First-principles data

Compound & System & Theory & Remark & log10 of the reactive uptake coefficient at 300 °C, excluding site blocking by the layer \\
\hline
bond-breaking step HCOOH* → CHOH* + oxygen adatom on iridium (111) with a preadsorbed CH$_{2}$CHCH$_{2}$ density of 2.9 nm⁻² & 1.03 nm² cell & harmonic transition-state theory on RPBE//rev-vdW-DF2 & any barrier to entering the layer is left out & -19.3 \\
CH$_{3}$CH$_{2}$I* → CH$_{3}$CHI* + H* on Rh(111) with 2.5 Me-amd per nm² & 1.57 nm² cell, Me-amd: N,N'-dimethylacetamidinate & harmonic transition-state theory on optB88-vdW//rev-vdW-DF2 & the same calculation in rev-vdW-DF2 missed its lab check on clean surfaces' barriers; the barrier may be too high, as the path starts above the reactants' lowest state; any barrier to entering the layer is left out & -5.1 \\
reaction Ru(dmbd)(CO)3* → Ru(dmbd)(CO)2* + CO* on Ru(10-15) precovered with 5.9 NH per nm² & 1.69 nm² cell, dmbd: 2,3-dimethylbutadiene & harmonic transition-state theory on RPBE//rev-vdW-DF2 & the barrier may be far too high, as the path may not begin at the reactant's lowest pose; the layer rearranges into a higher form than its reference, and a lower one may exist; the search may have missed a lower arrangement of the layer; the barrier may be far too high, as the top wasn't joined to the reactant; no saddle, as the path falls straight to the products; may be too fast, as any rise to the separated fragments isn't counted & -6.0 \\
the reaction Mo((CH3)3CN)2Cl2* → Mo((CH3)3CN)Cl2* + (CH3)3CN* on Mo(110) precovered with 11.4 O per nm² & 1.75 nm² cell & harmonic transition-state theory on r²SCAN+rVV10//rev-vdW-DF2 & the same calculation in rev-vdW-DF2 missed its lab check on clean surfaces' barriers; the layer has a lower arrangement that the search missed; the layer rearranges into a higher form than its reference, and a lower one may exist; may be too fast, as any rise to the separated fragments isn't counted & 0.0 \\